First-principles data

r2SCAN+rVV10 gives C10H6CdN12 [I41/amd, no. 141] a hydrostatic pressure coefficient of the energy gap of -85.4 meV/GPa, a computed dE_g/d ln V of 2.19 eV, a computed volume deformation potential of the minimum direct band gap of 2.21 eV and a bulk modulus B of 25.6 GPa. r2SCAN meta-GGA gives MnCoPtZn [F-43m, no. 216] a Co–Zn nearest-neighbor distance of 2.60 Å and a Mn–Pt nearest-neighbor distance of 2.60 Å. GW (G₀W₀@HSE06) predicts that CuGa2AsSe2 [I-4m2, no. 119] has a Z_VBM of 0.76 and a quasiparticle weight at the conduction band minimum of 0.80. r2SCAN meta-GGA gives La7NiPt4 [Cm, no. 8] a mean Bader atomic volume of lanthanum of 25.7 Å3, a mean Bader atomic volume of nickel of 28.0 Å3 and a mean Bader atomic volume of platinum of 35.3 Å3. r2SCAN+rVV10 predicts that La2RhSe [Cmcm] has a resistivity–mean free path product along the worst axis of 100 ×10⁻¹⁶ Ω m². r2SCAN+rVV10 gives monoclinic K2SnCl6 a per-atom electron population of the occupied K(3p) states of 6.0, a mean energy of the filled potassium 3p states measured from the valence band edge of -11.14 eV, a per-atom electron population of the occupied Sn(5s) states of 1.0, a mean energy of the filled tin 5s states measured from the valence band edge of -7.49 eV, a per-atom electron population of the occupied Sn(5p) states of 1.8 and a per-atom electron population of the occupied Cl(3p) states of 5.5. r2SCAN meta-GGA gives Au14ZnSn [P4/mmm] an unscreened Drude ħω_p of 6.78 eV, a lowest unscreened intraband plasma energy over electric-field directions of 6.48 eV, a plasmonic FOM (−Re ε/Im ε) at 633 nm of 1.7, a solar absorptance at zero transmittance of 22 %, a luminous transmittance of a 10 nm thick film of 45 % and a hyperbolic spectral bandwidth Δ(ħω) of 0.00 eV. r2SCAN meta-GGA gives LaMnIrSi2 [I-4m2] a DOS at the Fermi level (SOC included) of 0.36 per eV per atom and an E_coh with spin-orbit coupling of 5.45 eV per atom.